Within rev-vdW-DF2, Hf(NH2)Cp2 adsorbed on Hf/N-terminated HfN(100) is found to have a d(Hf_ads–N_surf), shortest of 2.20 Å, a minimum Hf(ads)-Hf(surf) bond distance of 3.00 Å, a d(C_ads–Hf_surf), shortest of 2.39 Å, a d(N_ads–Hf_surf), shortest of 2.24 Å, a longest Hf-C bond length in the adsorbate of 2.51 Å and a length of the longest C-C bond within the adsorbed species of 1.50 Å.